First-principles data

1. YKCs₂Br₆ (Fm3̄m), +3.6% biaxial strain in the (001) plane, other dimensions held: DFT-PBEsol elastic strain energy 10.35 meV atom⁻¹, average of the two in-plane principal stresses (tension taken as positive) 1.113 GPa
2. Pb₆S₂SeTe₃ (Pmmm), +1.5% biaxial strain in the (001) plane: r2SCAN+rVV10 elastic strain energy 4.066 meV atom⁻¹, average of the two in-plane principal stresses (tension taken as positive) 1.365 GPa
3. Sn₂Mn₃ (Pnma), -2.25% biaxial strain in the (001) plane: DFT-HSE06 (remark: doubtful) elastic strain energy 7.734 meV atom⁻¹, average of the two in-plane principal stresses (tension taken as positive) -2.774 GPa
4. AlPt₆Y₂ (C2/m), +0.75% biaxial strain in the (001) plane: PET-OMat-S (machine-learned potential) elastic strain energy 1.601 meV atom⁻¹, average of the two in-plane principal stresses (tension taken as positive) 1.848 GPa
5. MnMoAs (P4/nmm), -1.5% uniaxial strain along [100]: PET-OMat-S (machine-learned potential) elastic strain energy 0.392 meV atom⁻¹, uniaxial normal stress (compression negative) -0.552 GPa
6. Mo₃W₂Ta₃ (Pmmm), -1% biaxial strain in the (001) plane: MACE-MPA-0 (machine-learned potential) elastic strain energy 5.897 meV atom⁻¹, average of the two in-plane principal stresses (tension taken as positive) -5.762 GPa
7. Ti₃La₄O₁₂ (R3̄), -1% biaxial strain in the (11-20) plane: PET-MAD-S 1.6+D3(BJ) (machine-learned potential) elastic strain energy 2.147 meV atom⁻¹, average of the two in-plane principal stresses (tension taken as positive) -2.958 GPa
8. Zn₄FeMn (Immm), +2.25% shear strain between [100] and [001]: PET-OMat-S (machine-learned potential) elastic strain energy 1.046 meV atom⁻¹, shear stress component 1.077 GPa